Calculated properties

DFT (r2SCAN) gives an O atom (bonded to 2 Ga and 1 Zn; 2.79 Å from the defect) at an O vacancy with one H 3.2 Å away (charge -1; as H on metal; the missing O was bonded to 1 In, 1 Ga and 2 Zn; the metals nearest to the vacant site are Ga at 1.5 Å, In at 1.9 Å, Zn at 2.2 Å, In at 3.0 Å and In at 3.6 Å) in amorphous oxide with a metal composition of In:Ga:Zn = 2:1:2 (remark: not checked against measurements; a learned potential made the glass; metals trap two of the electrons, and in HSE06 such forms are almost never as stable as charge +1; without the cell's charged background, about 0.2 eV higher per unit of positive charge; with the core hole its sign may differ) an initial-state O 1s core-level binding energy shift relative to the O average in the defect-free film of 0.17 eV and an initial-state ΔBE(O 1s) vs. the same atom without the defect of -0.07 eV.
DFT (r2SCAN) predicts that an O atom (neighbours In at 2.06 Å (which has 5 O), Zn at 2.10 Å (4 O), Zn at 2.15 Å (5 O), In at 2.29 Å (5 O); 2.8 Å from the defect) at an O vacancy (charge +2; the missing O was bonded to 2 In and 1 Zn; nearest metals Zn at 2.3 Å, In at 2.5 Å, In at 2.9 Å, Zn at 3.2 Å and In at 3.2 Å) in amorphous ternary oxide containing indium and zinc in a mole ratio of 5 to 1 (remark: not checked against measurements; a learned potential made the glass; without the cell's charged background, about 0.2 eV higher per unit of positive charge; with the core hole its sign may differ) has an initial-state O 1s core-level binding energy shift relative to the O average in the defect-free film of 0.36 eV and an initial-state ΔBE(O 1s) vs. the same atom without the defect of 0.68 eV.
DFT (r2SCAN) gives an O atom (bonded to 2 In and 2 Zn; 2.83 Å from the defect) at interstitial H (charge -1; as a hydroxyl; nearest metals In at 2.5 Å, In at 2.6 Å, In at 2.8 Å, In at 2.9 Å and In at 3.3 Å) in amorphous ternary oxide containing indium and zinc in a mole ratio of 1 to 2 (remark: not checked against measurements; a learned potential made the glass; metals trap two of the electrons, and in HSE06 such forms are almost never as stable as charge +1; includes a lasting rearrangement of the glass; without the cell's charged background, about 0.2 eV higher per unit of positive charge; with the core hole its sign may differ) an initial-state O 1s core-level binding energy shift relative to the O average in the defect-free film of 0.34 eV and an initial-state ΔBE(O 1s) vs. the same atom without the defect of 0.02 eV.
DFT (r2SCAN) predicts that an O atom (bonded to 3 In and 1 Zn; 2.60 Å from the defect) at an O vacancy with one H 4.0 Å away (charge +1; as H on metal; the missing O was bonded to 1 In and 2 Zn; the metals nearest to the vacant site are Zn at 1.8 Å, In at 2.2 Å, Zn at 2.3 Å, In at 2.8 Å and Ga at 3.1 Å) in a-InGaZnO4 model prepared by cooling at 270 K/ps (remark: not checked against measurements; a learned potential made the glass; includes a lasting rearrangement of the glass; without the cell's charged background, about 0.2 eV higher per unit of positive charge; with the core hole its sign may differ) has an initial-state O 1s core-level binding energy shift relative to the O average in the defect-free film of 0.39 eV and an initial-state ΔBE(O 1s) vs. the same atom without the defect of 0.26 eV.
DFT (r2SCAN) gives an O atom (bonded to 2 Ga; to 2 Ga and 1 Zn without the defect; 2.90 Å from the defect) at interstitial H (charge -1; as H on metal; nearest metals Zn at 1.7 Å, Zn at 1.7 Å, Zn at 3.2 Å, Ga at 3.3 Å and Ga at 3.3 Å) in amorphous ternary oxide containing gallium and zinc in a mole ratio of 1 to 1 (remark: not checked against measurements; a learned potential made the glass; usually not the lowest form at this charge; without the cell's charged background, about 0.2 eV higher per unit of positive charge; with the core hole its sign may differ) an initial-state O 1s core-level binding energy shift relative to the O average in the defect-free film of -0.60 eV and an initial-state ΔBE(O 1s) vs. the same atom without the defect of -0.72 eV.
DFT (r2SCAN) gives an O atom (bonded to 1 In and 2 Ga; 2.63 Å from the defect) at an O vacancy with one H 4.3 Å away (charge +1; as H on metal; the missing O was bonded to 1 In and 2 Ga; the metals nearest to the vacant site are Ga at 1.9 Å, In at 2.0 Å, Ga at 2.3 Å, In at 2.9 Å and Ga at 3.5 Å) in amorphous ternary oxide containing indium and gallium in a mole ratio of 1 to 2 (remark: not checked against measurements; a learned potential made the glass; without the cell's charged background, about 0.2 eV higher per unit of positive charge; with the core hole its sign may differ) an initial-state O 1s core-level binding energy shift relative to the O average in the defect-free film of 0.68 eV and an initial-state ΔBE(O 1s) vs. the same atom without the defect of 0.88 eV.
DFT (r2SCAN) predicts that an O atom (neighbours In at 2.06 Å (which has 6 O), In at 2.11 Å (5 O), In at 2.13 Å (7 O)) in amorphous In-Ga oxide (In:Ga = 2:1) (defect-free, quenched sample 3) (remark: not checked against measurements; a learned potential made the glass) has an initial-state O 1s core-level binding energy shift relative to the O average in the defect-free film of -0.69 eV.
DFT (r2SCAN) predicts that an O atom (bonded to 2 In and 2 Zn; 3.54 Å from the defect) at interstitial H (charge -1; as H on metal; nearest metals Zn at 1.6 Å, Zn at 1.8 Å, Zn at 2.2 Å, Zn at 3.3 Å and Zn at 3.3 Å) in amorphous ternary oxide containing indium and zinc in a mole ratio of 1 to 5 (remark: not checked against measurements; a learned potential made the glass; usually not the lowest form at this charge; includes a lasting rearrangement of the glass; without the cell's charged background, about 0.2 eV higher per unit of positive charge; with the core hole its sign may differ) has an initial-state O 1s core-level binding energy shift relative to the O average in the defect-free film of -0.62 eV and an initial-state ΔBE(O 1s) vs. the same atom without the defect of 0.11 eV.
DFT (r2SCAN) gives an O atom (bonded to 2 In and 2 Zn; 3.96 Å from the defect) at two interstitial H from a split H2 (charge 0; as one H on metal and a hydroxyl; the metals nearest to either H are Zn at 1.7 Å, Zn at 1.8 Å, In at 2.7 Å, Zn at 2.7 Å and Zn at 2.7 Å) in amorphous oxide with a metal composition of In:Ga:Zn = 5:1:6 (remark: not checked against measurements; a learned potential made the glass; with the core hole its sign may differ) an initial-state O 1s core-level binding energy shift relative to the O average in the defect-free film of -0.31 eV and an initial-state ΔBE(O 1s) vs. the same atom without the defect of -0.17 eV.
DFT (r2SCAN) gives an O atom (bonded to 1 In and 2 Ga; 3.81 Å from the defect) at an O vacancy with one H 2.3 Å away (charge -1; as H on metal; the missing O was bonded to 3 In; the metals nearest to the vacant site are In at 1.5 Å, In at 1.9 Å, In at 2.3 Å, In at 3.1 Å and In at 3.5 Å) in amorphous oxide with a metal composition of In:Ga:Zn = 10:1:1 (remark: not checked against measurements; a learned potential made the glass; it may ionize in a larger cell; metals trap two of the electrons, and in HSE06 such forms are almost never as stable as charge +1; without the cell's charged background, about 0.2 eV higher per unit of positive charge; with the core hole its sign may differ) an initial-state O 1s core-level binding energy shift relative to the O average in the defect-free film of -0.01 eV and an initial-state ΔBE(O 1s) vs. the same atom without the defect of -0.08 eV.
DFT (r2SCAN) predicts that an O atom (bonded to 3 Ga; 1.89 Å from the defect) at interstitial H (charge -1; as a hydroxyl; nearest metals Ga at 2.2 Å, Zn at 2.5 Å, Ga at 2.5 Å, Ga at 2.7 Å and Ga at 3.1 Å) in amorphous ternary oxide containing gallium and zinc in a mole ratio of 5 to 1 (remark: not checked against measurements; a learned potential made the glass; metals trap two of the electrons; includes a lasting rearrangement of the glass; without the cell's charged background, about 0.2 eV higher per unit of positive charge; with the core hole its sign may differ) has an initial-state O 1s core-level binding energy shift relative to the O average in the defect-free film of -0.54 eV and an initial-state ΔBE(O 1s) vs. the same atom without the defect of -0.95 eV.
DFT (r2SCAN) predicts that an O atom (bonded to 1 In and 2 Ga; 3.15 Å from the defect) at interstitial H (charge +1; as a hydroxyl; nearest metals Zn at 2.4 Å, Ga at 2.6 Å, In at 2.7 Å, Ga at 2.9 Å and Ga at 3.3 Å) in amorphous oxide with a metal composition of In:Ga:Zn = 1:4:1 (remark: not checked against measurements; a learned potential made the glass; without the cell's charged background, about 0.2 eV higher per unit of positive charge; with the core hole its sign may differ) has an initial-state O 1s core-level binding energy shift relative to the O average in the defect-free film of 0.26 eV and an initial-state ΔBE(O 1s) vs. the same atom without the defect of 0.07 eV.
DFT (r2SCAN) gives an O atom (bonded to 3 In and 1 Zn; 3.93 Å from the defect) at an O vacancy with one H 2.3 Å away (charge -1; as H on metal; the missing O was bonded to 2 In and 2 Ga; the metals nearest to the vacant site are In at 1.8 Å, Ga at 2.2 Å, In at 2.4 Å, Ga at 2.4 Å and In at 2.8 Å) in amorphous In-Ga-Zn oxide (In:Ga:Zn = 3:2:1) (remark: not checked against measurements; a learned potential made the glass; metals trap two of the electrons, and in HSE06 such forms are almost never as stable as charge +1; without the cell's charged background, about 0.2 eV higher per unit of positive charge; with the core hole its sign may differ) an initial-state O 1s core-level binding energy shift relative to the O average in the defect-free film of 0.20 eV and an initial-state ΔBE(O 1s) vs. the same atom without the defect of 0.00 eV.
DFT (r2SCAN) gives an O atom (bonded to 1 In and 3 Zn; 2.62 Å from the defect) at an O vacancy with one H 2.1 Å away (charge -1; as H on metal; the missing O was bonded to 2 Ga and 1 Zn; the metals nearest to the vacant site are Ga at 1.4 Å, Ga at 1.4 Å, Zn at 2.1 Å, In at 3.1 Å and Zn at 3.1 Å) in amorphous oxide with a metal composition of In:Ga:Zn = 1:1:2 (remark: not checked against measurements; a learned potential made the glass; metals trap two of the electrons, and in HSE06 such forms are almost never as stable as charge +1; without the cell's charged background, about 0.2 eV higher per unit of positive charge; with the core hole its sign may differ) an initial-state O 1s core-level binding energy shift relative to the O average in the defect-free film of -0.64 eV and an initial-state ΔBE(O 1s) vs. the same atom without the defect of -0.29 eV.
DFT (r2SCAN) predicts that an O atom (bonded to 2 Ga and 1 Zn; 3.75 Å from the defect) at interstitial H (charge +1; as a hydroxyl; nearest metals Ga at 2.4 Å, Zn at 2.5 Å, Ga at 2.6 Å, Ga at 3.0 Å and Ga at 3.1 Å) in amorphous ternary oxide containing gallium and zinc in a mole ratio of 2 to 1 (remark: not checked against measurements; a learned potential made the glass; without the cell's charged background, about 0.2 eV higher per unit of positive charge; with the core hole its sign may differ) has an initial-state O 1s core-level binding energy shift relative to the O average in the defect-free film of 0.04 eV and an initial-state ΔBE(O 1s) vs. the same atom without the defect of -0.18 eV.
DFT (r2SCAN) predicts that an O atom (bonded to 1 In, 1 Ga and 1 Zn; 2.47 Å from the defect) at an O vacancy holding two H (charge 0; as two H on metals; the missing O was bonded to 2 Ga and 1 Zn; nearest metals Zn at 1.7 Å, Ga at 1.9 Å, Ga at 2.1 Å, Ga at 3.1 Å and Zn at 3.3 Å) in amorphous oxide with a metal composition of In:Ga:Zn = 1:2:1 (remark: not checked against measurements; a learned potential made the glass; with the core hole its sign may differ) has an initial-state O 1s core-level binding energy shift relative to the O average in the defect-free film of 0.10 eV and an initial-state ΔBE(O 1s) vs. the same atom without the defect of 0.03 eV.